Calculated properties

Task: estimate the r²SCAN+U result for triclinic GeV₃O₉ (No. 2).
Answer: incompressibility 36 GPa

Task: estimate the DFT (r2SCAN) result for orthorhombic CsNa₂F₃ (No. 71).
Answer: incompressibility 38 GPa

Q: What does DFT (r2SCAN) give for Ti₃GaC₂ MAX phase?
A: The incompressibility is 173 GPa.

Q: What does DFT (r2SCAN) give for monoclinic Na₂Al₂TeS₃ (No. 5)?
A: The incompressibility is 35 GPa.

Q: What does DFT (r2SCAN) give for orthorhombic Co₂Ge (No. 62)?
A: The incompressibility is 201 GPa.

Q: What does r²SCAN+rVV10 give for orthorhombic LaScO₃ (No. 74)?
A: The incompressibility is 168 GPa.

Task: estimate the DFT (r2SCAN) result for Ba4Mg(CN2)4F2 (I-4).
Answer: incompressibility 54 GPa

Q: What does DFT (r2SCAN) give for triclinic Ga₄Al₂O₉ (No. 2)?
A: The incompressibility is 190 GPa.

Task: estimate the DFT (r2SCAN) result for hexagonal ZrMn₆Ga₂Sn₄ (No. 191).
Answer: incompressibility 80 GPa

Task: estimate the DFT (r2SCAN) result for monoclinic PbPr₂Si₂S₈ (No. 9).
Answer: incompressibility 44 GPa

Q: What does r²SCAN+rVV10 give for cubic Ca₂FeH₆ (No. 225)?
A: The incompressibility is 66 GPa.

Q: What does r²SCAN+rVV10 give for orthorhombic Li₂SiO₃ (No. 36)?
A: The incompressibility is 86 GPa.